{"compound": "orthorhombic MnFe2Ga", "space_group": "Immm, #71", "system": "(010) facet, 6.0 Å slab", "method": "LDA", "electron work function [eV]": 4.89}
{"compound": "cristobalite-type GeO2", "space_group": "P41212, #92", "system": "antimony substitutional on germanium, substitution level 1/8", "method": "GW (G0W0@r2SCAN)", "theoretical energy separation between the highest filled and lowest empty states [eV]": 2.690}
{"compound": "hexagonal VMoN2", "space_group": "P-6m2, #187", "method": "r2SCAN+SOC", "density of states within about 0.4 eV of the Fermi energy [states/eV per atom]": 0.448}
{"compound": "monoclinic La4RuAu", "space_group": "C2/c, #15", "system": "(110) facet, 13.9 Å slab", "method": "r2SCAN+SOC", "electron work function [eV]": 2.76}
{"compound": "orthorhombic MnB4", "space_group": "Pnnm, #58", "system": "(010) facet, 16.0 Å slab", "method": "PBEsol", "specific surface energy [J m-2]": 4.19}
{"compound": "SrTl3", "system": "film, in (111) orientation,, with a thickness of about 8 Å", "method": "HSEsol", "remark": "doubtful: the k-mesh, or the interpolation on it, may be too coarse", "density of states within about 0.2 eV of the Fermi energy [states/eV per atom]": 0.606}
{"compound": "rhombohedral Pt3Ag", "space_group": "R-3m, #166", "system": "(11-20) facet, 8.3 Å slab", "method": "v2-sregTM", "density of states within about 0.2 eV of the Fermi energy [states/eV per atom]": 1.428}
{"compound": "orthorhombic Cu2GeSe3", "space_group": "Cmc21, #36", "method": "SevenNet-0 (machine-learned potential)", "remark": "without LO-TO splitting", "ω_max(Γ) [cm^-1]": 243}